Calculated properties

Q: What does r2SCAN give for Co4AgRu5 (P4/mmm) (+2% uniaxial strain along [100])?
A: The density of electronic states g(E) within roughly 0.2 eV on either side of the Fermi level is 1.235 states/eV per atom, the spin polarization near the Fermi level is -0.19 % and the largest local spin magnetic moment μ_spin is 1.556 Bohr magnetons.

Task: estimate the PET-OMat-S (machine-learned potential) result for AgOsTaO6 (P312) (+2% isotropic strain within the (0001) plane).
Answer: atomic volume 13.5 Å³/atom

Q: What does PBEsol give for Ti4Te5S (C2/m) (on the lattice of Zr4Te5S)?
A: The density of electronic states g(E) within roughly 0.2 eV on either side of the Fermi level is 0.533 states/eV per atom.

Task: estimate the PBEsol result for L10 FeNi2Ga (I4/mmm).
Answer: atomic volume 11.3 Å³/atom

Q: What does rSCAN give for RhNiAl3 (P3m1)?
A: The E_f is -0.76 eV atom⁻¹.

Task: estimate the LDA result for BeTiIrGa (F-43m) (remark: doubtful).
Answer: average electron effective mass 4.04 m_0

Task: estimate the r2SCAN result for famatinite-type In0.75Ga0.25As (-3% uniaxial strain parallel to [001]).
Answer: atomic volume 26.7 Å³/atom

Q: What does AM05 give for Mo2PbK2O8 (R-3m) (lattice fixed to that of Tl2PbMo2O8)?
A: The hole eff. mass (directional harmonic avg.) is 1.341 m_0.

Task: estimate the r2SCAN result for Au5Ni (P2/m).
Answer: density of electronic states g(E) within roughly 0.2 eV on either side of the Fermi level 0.434 states/eV per atom

Q: What does PBEsol give for Co2BaGe (P63/mmc) (at p = 1.5 GPa)?
A: The atomic volume is 19.7 Å³/atom.

Q: What does GLLB-SC give for TaCs2OBr5 (I4mm) (at p = 6 GPa)?
A: The calculated minimum direct band gap is 2.999 eV.

Q: What does PET-MAD-S 1.6 (machine-learned potential) give for In2Au8Sb (C2/m)?
A: The E_f is -0.04 eV atom⁻¹.

Q: What does r2SCAN give for Y2MnNi4As3 (P-4m2) (on the lattice of Y2MnNi4P3)?
A: The net spin moment is 0.37 μB/atom.

Q: What does r2SCAN give for Al2CuAsSe2 (I-4m2)?
A: The atomic volume is 22.0 Å³/atom.

Task: estimate the PET-OMat-S (machine-learned potential) result for CuKRbAs (P21/m).
Answer: arithmetic mean of the Voigt and Reuss shear moduli 10.30 GPa, Young's modulus E in the Hill approximation 26.18 GPa, Poisson's ratio (Hill) 0.272, isotropic aggregate VP 3.018 km/s, transverse wave speed cT in a polycrystalline solid 1.690 km/s and Debye temperature (elastic) 179.7 K

Q: What does PBEsol give for NiCuIr4W2 (P4/nmm) (+3% isotropic strain within the (001) plane)?
A: The atomic volume is 14.1 Å³/atom.

Q: What does PBEsol give for L12 FePt3 (Pm-3m) (+1.6% biaxial strain in the (001) plane, other dimensions held) (remark: not the ground state)?
A: The mean distance to the closest neighbouring atom is 2.749 Å, the minimum first-shell distance around Fe is 2.749 Å and the longest Fe bond length in the first coordination shell is 2.770 Å.

Q: What does PBEsol give for PdRu3Sc4 (Cmmm) (remark: doubtful)?
A: The total energy with respect to the P4/mmm-ordered phase is -8.827 meV per atom.

Q: What does r2SCAN give for Mn13Co2 (C2/m) (at 7.5 GPa) (remark: doubtful)?
A: The atomic volume is 12.6 Å³/atom.

Task: estimate the PBEsol result for Sr2LuNbO6 (C2/m) (on the lattice of Sr2LaNbO6).
Answer: calculated minimum direct band gap 3.093 eV

Q: What does GFN1-xTB (tight binding) give for Pt3SnZrSe10 (P3m1) (remark: doubtful: it relaxed to a cell whose proportions differ from the given one's by over 8%)?
A: The atomic volume is 20.0 Å³/atom.

Task: estimate the r2SCAN result for GaInZn2MgO6 (Pm) (+1.5% isotropic strain within the (001) plane).
Answer: longest In bond length in the first coordination shell 2.259 Å and perpendicular strain ε⊥ along the (001) normal -1.268 %

Task: estimate the PBEsol result for ScP (P63/mmc) (wurtzite-type initial configuration).
Answer: density of electronic states g(E) within roughly 0.2 eV on either side of the Fermi level 0.073 states/eV per atom and total energy with respect to the NiAs structure type 154.2 meV per atom

Q: What does r²SCAN+D3(BJ) give for LiSc2BiO6 (R3) (R3 order with 25% unlike pairs)?
A: The total energy with respect to the R3 configuration with 100% unlike-atom pairs is -17.13 meV per atom.